Formula & Case & Method & Remark & ⁸⁹Y isotropic hyperfine coupling constant [MHz] & Y-89 axial HFCC b (A∥ = a_iso + 2b) [MHz] \\
\hline
C-type yttrium sesquioxide & iron-on-yttrium substitution, charge +1, spin 2, on the Y site with 6 O at a mean 2.28 Å, about Ci symmetry, nucleus: Y with 6 O at 2.23 to 2.43 Å, 3.47 Å from the atom with the most spin, mean of 2 alike & DD-PBE0 on HSE06 geometries & hardly checked against measurements for such a metal; the isotropic part lacks core polarization & -0.86 & -0.15 \\